Calculated properties

formula  system  method  remark  result
Si(100)-(2×1), with one H on each dimer atom  reaction Si-H* + HfCp(OMe)3 → Si-Hf(C5H5)(OMe)2* + MeOH (HfCp(OMe)3 = (cyclopentadienyl)trimethoxohafnium), 1.18 nm² cell  r2SCAN+rVV10  not checked against measurements  ΔE, separated reactants → adsorbed products 0.17 eV; overall reaction energy, separated reactants to separated products 0.60 eV; energy required to desorb the gaseous product 0.43 eV
clean Al0.5Ga0.5As(110)  reaction Ga(CH3)3(g) → Ga(CH3)2* + CH3* (dissociative adsorption; Ga(CH3)2 goes to the As atom and CH3 to the Ga atom) at two bonded surface atoms (bare Ga and bare As), 1.36 nm² cell  RPBE//r2SCAN+rVV10  not checked against measurements; one random arrangement of the alloy  energy change on going from the separated reactants to the product -0.10 eV
amorphous Al2O3 with 7.2 OH per 100 Å² of surface  reaction O-H* + MoCl5 → O-MoCl4* + HCl at a full inhibitor layer of butyl(dimethylamino)dimethylsilane (bound by SiMe2(nBu)(NMe2) + H* → SiC6H15* + C2H7N; 2.7 per nm²), less one molecule per cell,, 1.11 nm² cell  r2SCAN+rVV10  not checked against measurements; one patch of a glass that a learned potential made; the reference layer relaxed to a lower form; the separated products may be too high; the slab has a lower form  overall reaction energy, separated reactants to separated products -0.62 eV
the reaction CH3C(O)N* → CH3CO* + N* on Ni(111)  -  r2SCAN+rVV10//rev-vdW-DF2  not checked against measurements  reaction energy at infinite separation of the adsorbed species 0.68 eV
surface reaction Al(CH3)3(ads) + TaF5(ads) → Al(CH3)3F(ads) + TaF4(ads) on Al-terminated Al3Ta(110)  -  rev-vdW-DF2  this method puts whole depositions too far uphill  reaction energy at infinite separation of the adsorbed species -0.08 eV
reaction Co(tmeda)Cl2* + SiI3* → Co(tmeda)Cl* + SiClI3* on Co/Si-terminated CoSi(100)  tmeda: tetramethylethylenediamine  RPBE//rev-vdW-DF2  this method puts whole depositions too far uphill; an adsorbate has partly split  reaction energy at infinite separation of the adsorbed species 0.40 eV
elementary step NHN* + * → N2* + H* on Ir(111)  -  rev-vdW-DF2  not checked against measurements  reaction energy at infinite separation of the adsorbed species -0.97 eV
hydrogenated amorphous silicon nitride (SiN:H) with 20% H (modelled as Si44N62H26)  reaction Si-H + NH3 → Si-NH2 + H2 of one molecule with one Si-H bond, at one 1.49 Å bond picked for a low product, with the attacked Si bonded to 1 H and 3 N, and the leaving H to 1 Si  rev-vdW-DF2 on r2SCAN+rVV10 geometries  the same calculation in r2SCAN+rVV10 missed its lab check on reaction energies; the glass is a bond-switching model; other bonds change too  E(reacted glass) + E(gas-phase by-product) − E(pristine glass) − E(gas-phase reactant) -0.90 eV
the reaction CH3CH2CH2CH2* → CH3CH2CH2CH* + H* on Ru(0001)  -  rev-vdW-DF2  not checked against measurements  reaction energy at infinite separation of the adsorbed species -0.42 eV
elementary step MoO(OH)Br2* + * → MoO2Br2* + H* on Mo3Si(110) with Si termination  -  RPBE//rev-vdW-DF2  this method puts whole depositions too far uphill  reaction energy at infinite separation of the adsorbed species 0.14 eV
reaction Mo(C6H6)2* + O* → Mo(C6H6)* + cyclo[CH(O)CHCHCHCHCH]* on Mo(321)  -  rev-vdW-DF2  this method puts whole depositions too far uphill  reaction energy at infinite separation of the adsorbed species 0.36 eV
Si28B6P4O75 model of BPSG with three B and two P for every 14 Si  reaction B-O + HF → B-F + H-O of one molecule with one B-O bond, at one 1.35 Å bond picked for a low product, with the attacked B bonded to 3 O, and the leaving O to 1 B and 1 Si at an angle of 134° to the bond  rev-vdW-DF2 on r2SCAN+rVV10 geometries  the same calculation in r2SCAN+rVV10 missed its lab check on reaction energies; the glass is a bond-switching model; the attacked bond doesn't fully break  reaction energy relative to the gas-phase molecule and the pristine glass (negative = exothermic) -1.05 eV